dried amorphous SiO₂ substrate with exposed, strained silicon sites and 1.4 × 10¹⁴ free OH groups per cm², O atom (in C6H15O3Si; bonded to C and Si; accepting an H bond from O) of reacted Si(OEt)4 (split into C6H15O3Si (on O) and C2H5O (on Si)), adsorbed at a surface density of 0.69 × 10¹⁴ per cm² by HSE06 ΔSCF on r2SCAN+rVV10 geometries (remark: not checked against measurements; one small patch, and a learned potential made the glass; the surface is metastable, as it has a lower form; other products may be lower) => core-level O 1s binding-energy shift (relative to O bonded to C and Si in gaseous Si(OEt)4) 0.60 eV
low-density amorphous InGaZnO₄ (4.75 g/cm³), H atom (neighbours Ga at 1.64 Å (which has 3 O), Zn at 1.75 Å (3 O); nearest O at 2.87 and 2.92 Å) at an O vacancy holding one H (charge 0; as H on metal; the missing O was bonded to 1 In, 1 Ga and 1 Zn; nearest metals Zn at 1.7 Å, Ga at 1.9 Å, In at 2.8 Å, Ga at 3.2 Å and Zn at 3.7 Å) by HSE06 on r2SCAN geometries (remark: a learned potential made the glass; it may ionize in a larger cell; this form is never the stable one in HSE06) => net s spin on the atom (in its PAW sphere) 0.005 electrons